Simulation summary

Li5Sn (F-43m); r2SCAN; total magnetic moment per atom: 0.17 Bohr magnetons per atom
potassium platinum germanide K3Pt4Ge2 (P-62m, hexagonal); r2SCAN+rVV10; total magnetic moment per atom: 0.00 Bohr magnetons per atom
MgSiF6 (R-3, rhombohedral); r2SCAN+rVV10; total magnetic moment per atom: 0.00 Bohr magnetons per atom
3R-ZrCl2; r2SCAN+D3; total magnetic moment per atom: 0.00 Bohr magnetons per atom
Cs2PtTe (P-3m1); r2SCAN+rVV10; total magnetic moment per atom: 0.00 Bohr magnetons per atom
cesium aluminum iodide CsAlI4 (Pnma, orthorhombic); r2SCAN+rVV10; total magnetic moment per atom: 0.00 Bohr magnetons per atom
ErSbTe3 (R3m, rhombohedral); r2SCAN+rVV10 (remark: 4f moments left out); total magnetic moment per atom: 0.00 Bohr magnetons per atom
europium beryllium silicide Eu2BeSi3 (P6/mmm, hexagonal); r2SCAN; total magnetic moment per atom: 2.37 Bohr magnetons per atom
Nb2Ir2GaAs (I-42d); r2SCAN; total magnetic moment per atom: 0.00 Bohr magnetons per atom
Ba2TaBN4 (I-4, tetragonal); r2SCAN; total magnetic moment per atom: 0.00 Bohr magnetons per atom
lithium copper zirconium selenide LiCu3ZrSe4 (P-43m, cubic); r2SCAN; total magnetic moment per atom: 0.00 Bohr magnetons per atom
SrPbGeO4 (P212121, orthorhombic); r2SCAN; total magnetic moment per atom: 0.00 Bohr magnetons per atom